DFT results

At the r²SCAN + T-matrix and Boltzmann transport level, Na on Si's site in 4H-SiC [P63mc] (4H polytype, quasi-cubic (k) Si site, neutral, 3 unpaired electrons, 1e20 defects/cm³) (remark: this method missed its lab check; leaves out scattering by the defect's spin or reorientation; the change in the bonds probably reaches beyond the atoms calculated) shows a mean phonon-defect scattering rate from the force-constant change alone (2 THz) of 0.76 ns⁻¹, a mean phonon-defect scattering rate from the force-constant change alone (3 THz) of 5.4 ns⁻¹, a mean phonon-defect scattering rate from the force-constant change alone (4 THz) of 52 ns⁻¹, a mean phonon-defect scattering rate from the force-constant change alone (6 THz) of 130 ns⁻¹, a mean phonon-defect scattering rate from the force-constant change alone (8 THz) of 110 ns⁻¹ and a mean phonon-defect scattering rate from the force-constant change alone (12 THz) of 120 ns⁻¹.